{"formula": "(100) Ga5N2P3 surface", "sg": "#44", "case": "5.4 Å film", "xc": "r2SCAN+D3(BJ)", "computed E_gap [eV]": 0.99}
{"formula": "Zr2AgAl2", "sg": "#127", "xc": "HISS", "computed E_gap [eV]": 0.00}
{"formula": "beta-lead dioxide", "xc": "mTASK", "computed E_gap [eV]": 0.00, "measured": "optical gap 1.7 eV (β)"}
{"formula": "IrPS3Se", "sg": "C2/m", "case": "sheet, 2 layers", "xc": "TASK", "computed E_gap [eV]": 1.94}
{"formula": "(11-20) Zr3C2 surface", "sg": "#166", "case": "6.6 Å film", "xc": "r2SCAN+SOC", "computed E_gap [eV]": 0.00}
{"formula": "NaSmSe2", "sg": "R-3m", "xc": "HSE06", "computed E_gap [eV]": 0.00}
{"formula": "(001) LaFeSi2 surface", "sg": "#63", "case": "10.0 Å film", "xc": "HSE12s", "computed E_gap [eV]": 0.00}
{"formula": "(110) In2BiTe surface", "sg": "#63", "case": "9.1 Å film", "xc": "r2SCAN+SOC", "computed E_gap [eV]": 0.00}